MgHfAs [Fmmm] by PET-OMat-S (machine-learned potential) -> atomic volume 20.3 Å3/atom
GdFeSi [P4/nmm] by GGA-PBEsol -> atomic volume 17.4 Å3/atom
Ca3ZnCd3 [Imm2] by GGA-PBEsol -> atomic volume 26.0 Å3/atom
SrMg2H6 [P-31m] by r2SCAN meta-GGA -> atomic volume 12.9 Å3/atom
NbMoF6 [P4/mmm] by PET-OMat-S (machine-learned potential) -> atomic volume 18.3 Å3/atom
Nb4Se7S [P3m1] by HSE06+D3(BJ) -> atomic volume 19.7 Å3/atom
Rb2PtH6 [Fm-3m] by PET-MAD-S 1.6 (machine-learned potential) -> atomic volume 17.0 Å3/atom
Ba6Sr5CaMg4 [C2/m] by PET-MAD-S 1.6 (machine-learned potential) -> atomic volume 49.5 Å3/atom
BaPbTa15O32 [R3] by GGA-PBEsol -> atomic volume 12.6 Å3/atom
ScAuSnS4 [Imma] by HSE06 hybrid DFT -> atomic volume 21.9 Å3/atom
Ag2AuSn4 [C2/m] by GGA-PBEsol -> atomic volume 23.5 Å3/atom
Ag2HgGeTeSSe2 [P1] by PET-OMat-S+D3(BJ) (machine-learned potential) -> atomic volume 26.3 Å3/atom